Calculations on MgZnO$_2$ (space group 26, Pmc2₁) with an Mo concentration of 6.6×10²⁰ cm⁻³ on Mg sites (3.12% of them) (ordered alloy, periodic array of neutral dopants, at the undoped r2SCAN lattice, site symmetry 1, no spin-orbit coupling) with LAK on r2SCAN geometries (remark: not checked against measurements; another form is close in energy, and other methods may prefer it) yield a calculated centroid of the second-lowest majority-spin Mo-d-derived gap state relative to E$_{VBM}$ of 2.57 eV, a calculated bottom of the second-lowest majority-spin Mo d level in the gap (above the valence band edge) of 2.53 eV, a calculated top of the second-lowest majority-spin Mo d level in the gap (above the valence band edge) of 2.57 eV, a filling of the second-lowest in-gap Mo d level (majority spin) of 100 % and a share on Mo of the second-lowest majority-spin Mo d level in the gap of 69 %.